Q: What does LAK give for monoclinic Sr2Ca2Cd2As2SbP in Cm (remark: doubtful: it includes the strain energy of another functional's geometry)?
A: The formation energy referenced to the Cmc21 phases of SrCaCdAsSb and SrCaCdAsP is 17.50 meV atom⁻¹.